Calculated properties

Q: What does DFT (r2SCAN) give for Mg2Zn2Al in P4/mbm, tetragonal?
A: The lattice parameter along the a axis is 6.603 Å, the lattice parameter c is 4.146 Å, the ρ is 3.791 g cm⁻³, the nearest-neighbor distance averaged over all atoms is 2.618 Å and the shortest interatomic distance is 2.476 Å.

Q: What does r²SCAN+rVV10 give for NiTa2Se6 in C2/m, monoclinic?
A: The electronic density of states near the Fermi level (within about 0.2 eV) is 0.167 states/eV per atom.

Task: estimate the DFT (r2SCAN) result for the (010) face of Tl2HfSe3 in P21/m, monoclinic (5.9 Å thick film).
Answer: calculated minimum direct band gap 1.720 eV

Q: What does r²SCAN+D3(BJ)-ATM give for Ga substituting for Al in ScCu4Al in F-43m (1 in 4)?
A: The substitution energy is 0.12 eV.

Task: estimate the hybrid DFT (HSE06) result for the (010) face of LuSeO3Cl in Pnma, orthorhombic (10.2 Å thick film).
Answer: nearest-neighbor distance averaged over all atoms 1.931 Å, z_max − z_min of the slab's atomic positions 9.310 Å and shortest interatomic distance 1.658 Å

Q: What does r²SCAN+D3(BJ) give for TaNb2VS10 in Pm?
A: The harmonic mean of the directional hole effective masses is 1.601 mₑ.

Q: What does hybrid DFT (HSE06) give for the (010) face of K2S2O5 in P21/m, monoclinic (12.3 Å thick film)?
A: The surface formation energy is 0.27 J/m2.

Q: What does r²SCAN+rVV10 give for Ti substituting for As (3-fold site) in As2Se3 in C2/m (1 in 12)?
A: The total spin moment m_s of the cell is 1 Bohr magnetons and the largest local magnetic moment (spin contribution) is 0.773 Bohr magnetons.